Calculated properties

Q: What does HSE06 give for scandium uranium oxide (ScUO₄) (C2/c)?
A: The theoretical band gap Eg is 2.57 eV.

Q: What does r²SCAN give for half-Heusler HfIrAs?
A: The theoretical band gap Eg is 0.00 eV.

Task: estimate the GW (G0W0@r2SCAN) result for LiInP2Se6 (P-31c) (start: r²SCAN).
Answer: theoretical band gap Eg 2.23 eV

Q: What does r²SCAN give for Hf₂Re₃Fe intermetallic (P6₃/mmc)?
A: The theoretical band gap Eg is 0.00 eV.